According to HSE06+D3, BiGa2Se4 [P4/nnc] has a net spin moment of 0.00 μB/atom.

According to r²SCAN+U with independent particles and r²SCAN+U's gap, V<sub>6</sub>Mg<sub>2</sub>Cu<sub>8</sub>BaO<sub>26</sub> [Pm] has a spread in the absorption edge across light polarizations of 0.30 eV, a high-frequency dielectric constant ε<sub>∞</sub> in the independent-particle approximation of 5.76, an absorption coefficient at 589 nm of 4.89 per μm and a theoretical maximum solar cell efficiency for a film 30 nm thick of 5.63 %.

According to DFT-r2SCAN, the (01-11) surface of K3V3O8 [P-3m1] has a γ<sub>surf</sub> of 0.55 J m-2.

At the r²SCAN+rVV10 level, TaRaSe<sub>3</sub> [P6<sub>3</sub>/mmc] shows a heat of formation of -1.53 eV/atom.

At the DFT-r2SCAN level, potassium magnesium hydride (KMgH<sub>3</sub>) [Pm-3m] shows a heat of formation of -0.36 eV/atom.

At the DFT-r2SCAN level, Ca5Ga3 [I4/mcm] shows a bulk modulus K of 33 GPa.

At the DFT-r2SCAN level, Al<sub>2</sub>Ti<sub>6</sub>H [Fm-3m] shows a minimum over directions of the phonon-limited resistivity ρ at 300 K (r2SCAN, with SOC correction if any) of 62.15 uOhm cm.

According to r²SCAN+rVV10, CdHgTeS [I2<sub>1</sub>2<sub>1</sub>2<sub>1</sub>] has a rigidity modulus of 14 GPa and an E of 39 GPa.

According to an independent-particle absorption spectrum (r²SCAN+U, shifted to HSE06's gap), Mn3O4 [I41/amd] (gap: HSE06, wavelength: 193, thickness: 500) has a calculated blueshift of the optical absorption onset from the electronic band gap of 0.04 eV, an index of refraction at 193 nm of 2.07 and a Δn(193 nm) of 0.237. As measured, it has a refractive index of 2.46 (tetragonal, 293 K) and a size of the birefringence of 0.31 (hausmannite, at 589 nm, uniaxial negative).

At the the bands' velocities (r²SCAN, with PBEsol's spin-orbit correction) level, Au<sub>4</sub>Sr<sub>3</sub>Ge<sub>4</sub> [Immm] shows a Drude plasma energy at the r2SCAN level, with any correction for the spin-orbit interaction of 3.69 eV.

At the AMSET without the carriers' screening of phonons (r²SCAN's bands fitted to HSE06's, with spin-orbit coupling) level, Bi4In2S9 [P-3c1] shows a fraction of electron scattering due to polar phonons in the pure crystal at 900 K of 96 %, a thermoelectric power factor (PF) anisotropy ratio, best/worst axis, with electron doping optimised for the best axis (AMSET, T = 900 K) of 8.7, an n-type PF_max at 900 K (AMSET, best axis) of 4.6 μW/(cm K²), a σ (AMSET, n<sub>e</sub> = 10¹⁹ cm⁻³, T = 900 K) of 16 S/cm and a μ<sub>n</sub> from AMSET at 900 K and 10¹⁹ electrons/cm³ of 10 cm²/Vs.

According to PET-OMAD, anharmonic (SCPH), on a structure that the potential relaxed and DFT didn't, HfCu<sub>4</sub>Te<sub>4</sub> [I-42m] (temperature: 300) has a lowest static phonon frequency in the supercell at 300 K (SCPH, machine-learned potential) of 24 cm^-1, a SCPH static frequency of the lowest cell-doubling phonon at 300 K with an MLIP of 33 cm^-1, a static frequency of the lowest-lying zone-centre optic mode, provided it is polar, at 300 K by SCPH with a machine-learning interatomic potential of 54 cm^-1, an anharmonicity measure σ including zero-point motion at 300 K from SCPH with a machine-learned potential of 0.27, a vibrational free energy at 300 K from SCPH with a machine-learned potential of -47.6 meV atom⁻¹ and a SCPH stabilisation temperature with a machine-learned force field of 0.0 K.

At the DFT-HSE06 level, Ga7AlN8 [P3m1] shows a net spin moment of 0.00 μB/atom.

According to DFT-r2SCAN, Zr<sub>3</sub>Ba<sub>2</sub>S<sub>8</sub> [C2/m] has an atomic volume of 27.8 Å³ per atom.

According to r²SCAN+U, MoSc<sub>2</sub>O<sub>6</sub> [P321] (temperature: 300) has a lattice thermal conductivity along the c axis at 300 K (BTE, r2SCAN+U) of 3.07 W m⁻¹ K⁻¹.

At the DFT-r2SCAN level, Ti4NbC4 [I4/m] shows a D<sub>calc</sub> of 5.34 g/cc, an energy relative to competing phases of 41 meV atom⁻¹, an E<sub>coh</sub> of 7.06 eV/atom and a Fermi-level density of states of 0.42 per eV per atom.